Simulation summary

At the ωB97X-D3(BJ) level, gaseous Fe(OH)(Me-amd) (name: (N,N'-dimethylacetamidinato)(hydroxo)iron) shows an iron–oxygen distance of 1.811 angstrom, a shortest centre–ligand Fe–N bond distance of 2.046 angstrom, a largest Fe–N separation between centre and ligand of 2.055 angstrom, a θ(N–Fe–N) of 66 °, a smallest nitrogen–iron–oxygen angle of 142 ° and a widest N–Fe–O angle of 152 °.